At the LAK ΔSCF on r2SCAN geometries level, an O atom (of a hydroxyl; neighbours Ga at 1.83 Å (which has 4 O), Zn at 1.97 Å (4 O); H at 1.003 Å; 1.0 Å from the defect) at interstitial H (charge -1; as a hydroxyl; nearest metals Zn at 2.4 Å, Ga at 2.5 Å, Ga at 2.5 Å, In at 2.7 Å and Zn at 3.2 Å) in glassy InGaZnO4 (remark: a learned potential made the glass; metals trap two of the electrons, and in HSE06 such forms are almost never as stable as charge +1; includes a lasting rearrangement of the glass; without the cell's charged background, about 0.2 eV higher per unit of positive charge) shows an EB(O 1s) − ⟨EB(O 1s, defect-free film)⟩ of 1.13 eV.

At the r2SCAN ΔSCF level, P on Si's site in α-quartz SiO2 (P3221) (charge +1, atom: O with 1 P at 1.53 Å and 1 Si at 1.67 Å, 1.5 Å from the defect) (remark: such values missed their lab check) shows an O 1s core-level binding energy shift from the defect-free crystal of 2.43 eV, an initial-state term of ΔEB(O 1s) (defective minus perfect crystal) of 2.44 eV and a final-state term of the O 1s CLS (referenced to the defect-free bulk) of -0.01 eV.

At the HSE06 ΔSCF on r2SCAN geometries level, Mg on Zn's site next to Sn on Zn's site in wurtzite ZnO (P63mc) (charge +2, atom: O with 1 Sn at 1.98 Å, 1 Mg at 2.03 Å and 2 Zn at 2.08 to 2.09 Å, 2.0 Å from the defect) (remark: such values missed their lab check) shows an O 1s core-level binding energy shift from the defect-free crystal of 1.98 eV.

According to PBEsol ΔSCF on r2SCAN+rVV10 geometries, an O atom (in C4H10O3P; bonded to H and P; donating an H bond to O) of reacted BuPO3H2 (split into C4H10O3P (on Hf) and H (on O)) on surface-hydroxylated m-HfO2(-111) (2.3 OH_t and 2.3 OH_br per nm²) (coverage 0.76 × 10¹⁴ cm⁻²) (remark: not checked against measurements; other products may be lower) has a core-level O 1s binding-energy shift (relative to O bonded to H and P in gaseous BuPO3H2) of -1.71 eV.

At the PBEsol ΔSCF on r2SCAN geometries level, a vanadium substitutional on In in c-indium oxide (charge +2, on the In site with 6 O at 2.13 to 2.23 Å, atom: O with 1 V at 1.80 Å and 3 In at 2.36 to 2.38 Å, 1.8 Å from the defect) (remark: such values missed their lab check) shows an O 1s core-level binding energy shift from the defect-free crystal of 1.00 eV.

At the LAK ΔSCF on r2SCAN geometries level, an O atom (neighbours Zn at 2.11 Å (which has 4 O), In at 2.12 Å (5 O), Zn at 2.20 Å (5 O), In at 2.32 Å (5 O); 2.54 Å from the defect) at an O vacancy (charge +2; the missing O was bonded to 3 In; nearest metals In at 2.3 Å, In at 2.6 Å, In at 2.6 Å, Zn at 2.9 Å and In at 2.9 Å) in amorphous In-Ga-Zn oxide (In:Ga:Zn = 5:1:3) (remark: not checked against measurements; a learned potential made the glass; without the cell's charged background, about 0.2 eV higher per unit of positive charge) shows an EB(O 1s) − ⟨EB(O 1s, defect-free film)⟩ of 0.02 eV.

According to r2SCAN ΔSCF on HSE06 geometries, an O atom (bonded to 2 Zr at 2.06 to 2.23 Å and 2 Hf at 2.26 to 2.35 Å; 2.2 Å from the defect's centre; 2.4 Å into the orthorhombic Hf0.5Zr0.5O2 from the interface) at an O vacancy (charge +1; spin moment 1 μB; 3.0 Å into the orthorhombic Hf0.5Zr0.5O2 from the interface) in a stack of amorphous SiO2 with an orthorhombic Hf0.5Zr0.5O2(100) overlayer (remark: atoms' shifts narrowly missed their lab check; one small model of the interface; the alloy is an ordered stand-in; the mean of any spin-split line) has an O 1s core-level shift relative to the same atom in the defect-free structure of 0.17 eV.

At the r2SCAN ΔSCF on r2SCAN+rVV10 geometries level, an O atom (in O2; bonded to O, and to 2 Cu of the surface) of reacted O3 (split into O2 (on Cu) and O (on Cu)) on Cu(111) (clean surface) (coverage 1.14 × 10¹⁴ cm⁻²) (remark: not checked against measurements; other products may be lower) shows a core-level O 1s binding-energy shift (relative to O bonded to 2 O in gaseous O3, after adding the adsorbate-free surface's work function) of -12.06 eV, an initial-state part of the O 1s shift (relative to O bonded to 2 O in gaseous O3, after adding the adsorbate-free surface's work function) of -6.62 eV and a final-state (screening) part of the O 1s shift (relative to O bonded to 2 O in gaseous O3, after adding the adsorbate-free surface's work function) of -5.44 eV.

At the r2SCAN ΔSCF level, an O atom (neighbours Ga at 1.88 Å (which has 4 O), Zn at 1.96 Å (4 O), In at 2.09 Å (4 O)) in a-InGaZnO (In:Ga:Zn = 2:1:1) (non-defective cell, melt-quench realization 5) (remark: not checked against measurements; a learned potential made the glass) shows an EB(O 1s) − ⟨EB(O 1s, defect-free film)⟩ of 0.32 eV.

At the PBEsol ΔSCF on HSE06 geometries level, an O atom (bonded to 2 Si at 1.62 to 1.70 Å with an angle of 129°; 3.3 Å from the defect's centre; 1.1 Å into the amorphous SiO2 from the Si/SiO2 interface at the channel's lower face) at a Si dangling bond (backed by three Si) (charge -1; 0.3 Å into the Si from the Si/SiO2 interface at the channel's lower face) in a stack of HfO2/SiO2 on Si(001) (model 2) (remark: atoms' shifts narrowly missed their lab check; one small model of the interface) shows an O 1s core-level shift relative to the same atom in the defect-free structure of -0.48 eV, an initial-state contribution to the O 1s core-level shift relative to the same atom without the defect of -0.48 eV and a core-hole screening contribution to the O 1s shift with respect to the same atom in the absence of the defect of 0.00 eV.

At the RPBE ΔSCF on r2SCAN+rVV10 geometries level, an O atom (bonded to C, and to Si and Ti of the surface) of intact adsorbed EtCOOH on clean C54-TiSi2(001) slab (coverage 0.64 × 10¹⁴ cm⁻²) (remark: not checked against measurements; the thin slab distorts; the surface is metastable, as it has a lower form; a bond of the surface opens) shows a core-level O 1s binding-energy shift (relative to O bonded to C in gaseous EtCOOH, after adding the adsorbate-free surface's work function) of -2.28 eV.

At the LAK ΔSCF on r2SCAN geometries level, an O atom (neighbours Ga at 1.83 Å (which has 4 O), Zn at 1.94 Å (4 O), In at 2.18 Å (5 O)) in amorphous In-Ga-Zn oxide (In:Ga:Zn = 1:3:6) (defect-free, quenched sample 3) (remark: not checked against measurements; a learned potential made the glass) shows an EB(O 1s) − ⟨EB(O 1s, defect-free film)⟩ of -0.12 eV.